First-principles data

With vdW-DF2, we obtain for tetragonal VO in P4/nmm a density of electronic states g(E) within roughly 0.4 eV on either side of the Fermi level of 0.929 states/eV per atom.
Calculations on a rhodium-for-iridium substitution (Rh_Ir) in monoclinic MgIrP in P21/c (1 in 8) with HSE yield a density of electronic states g(E) within roughly 0.4 eV on either side of the Fermi level of 0.133 states/eV per atom.
Calculations on neutral interstitial fluorine (F_i) in cubic NbVF6 in Fm-3m (32-atom cell) with GGA-PBEsol (remark: not the ground state) yield a density of electronic states g(E) within roughly 0.4 eV on either side of the Fermi level of 0.667 states/eV per atom, a degree of spin polarisation around EF of -30.40 %, a total spin magnetic moment of the cell of 9 μ_B and a largest atomic spin magnetic moment of 2.047 μ_B.
With GGA-PBEsol, we obtain for a neutral arsenic antisite on the phosphorus site (As_P) (site 6 of 6) in monoclinic ordered Ta0.25Nb0.75As0.25P0.75 in Cm (32-atom cell) a density of electronic states g(E) within roughly 0.4 eV on either side of the Fermi level of 0.234 states/eV per atom.